DFT results

crystal & case & method & remark & initial-state Zn 1s core-level binding energy shift relative to the Zn average in the defect-free film [eV] & Zn 1s binding energy shift without final-state effects, relative to the same atom in the absence of the defect [eV] \\
\hline
a-GaZnO (Ga:Zn = 1:5) & Zn atom (bonded to 3 O; 3.53 Å from the defect) at an O vacancy holding one H (charge +1; as H on metal; the missing O was bonded to 1 Ga and 3 Zn; nearest metals Ga at 1.8 Å, Zn at 2.0 Å, Zn at 2.5 Å, Zn at 2.7 Å and Ga at 3.2 Å) & r2SCAN & not checked against measurements; a learned potential made the glass; without the cell's charged background, about 0.2 eV higher per unit of positive charge; with the core hole its sign may differ & 0.72 & 0.07 \\
a-InZnO (In:Zn = 1:2) & Zn atom (bonded to 4 O; 3.91 Å from the defect) at an O vacancy holding two H (charge 0; as two H on metals; the missing O was bonded to 1 In and 3 Zn; nearest metals Zn at 1.9 Å, Zn at 2.0 Å, In at 2.1 Å, Zn at 2.7 Å and Zn at 2.9 Å) & r2SCAN & not checked against measurements; a learned potential made the glass; with the core hole its sign may differ & 0.04 & -0.05 \\